DFT results

formula & symmetry & case & method & remark & result \\
\hline
FrCu₃S₂ & P-3m1 & - & HSEsol & - & calculated maximum bandgap in the neighbourhood of the Fermi energy 2.644 eV; calculated energy of the lowest unoccupied state relative to the highest occupied state 2.644 eV \\
TiVRuSn (110) surface & F-43m & 8.9 Å thick film & LDA & doubtful: it includes the strain energy of another functional's geometry & surface formation energy 2.07 J/m2 \\
SiSe2 & P21/c & Pb substituting for Si (site 2 of 2), 1 in 8 & r2SCAN+rVV10+SOC & - & energy of substitution 1.45 eV \\
V3WRu2 & Cmmm & (010) surface, 12.7 Å film & r2SCAN & - & DOS near EF (about ±0.2 eV) 0.734 states/eV per atom \\
CaPd₆In₆ & Immm & - & LDA & - & DOS near EF (about ±0.4 eV) 0.508 states/eV per atom \\
PdTl2 & I4/mcm & Pt substituting for Pd, 1 in 8 & r2SCAN & - & lattice constant a 6.813 Å; c-axis length 5.828 Å; ⟨dNN⟩ (dopant site, 10-fold coordination) 2.928 Å; relative change in mean atomic volume 0.015 % \\
Ti2NbGe6 & C222 & - & vdW-DF2 & - & DOS near EF (about ±0.2 eV) 0.366 states/eV per atom \\
Sr₃PtAl₂InSn₂ & Amm2 & - & MACE-MPA-0 (machine-learned potential) & - & VRH shear modulus G 24.83 GPa; modulus of elasticity (Hill average) 63.51 GPa; highest Γ-point phonon frequency of the simulation cell 247.6 cm-1; mixing energy relative to Sr₃PtIn₃Sn₂ and Sr₃PtAl₃Sn₂ in the P-62m structure -4.379 meV atom⁻¹; VRH Poisson's ratio 0.279; longitudinal sound speed in the polycrystalline material 3.676 km/s \\
ordered Cd₀.₄Zn₀.₆S₀.₈Se₀.₂ (100) surface & I-4m2 & 5.9 Å thick film & HSE06 & - & CBM depth below vacuum 3.44 eV \\
CuAlTe₂ & Fdd2 & - & PBEsol & - & volume 26.9 Å³ per atom \\
CuGa3As2Se2 & P-4m2 & Cd substituting for Cu, 1 in 4 & PBEsol & - & lattice constant a 4.019 Å; c-axis length 11.28 Å; ⟨dNN⟩ (dopant site, 4-fold coordination) 2.604 Å; relative change in mean atomic volume 3.035 % \\
MgTi2C & R3m & (11-20) surface, 6.1 Å film & PBEsol & - & DOS near EF (about ±0.2 eV) 0.866 states/eV per atom \\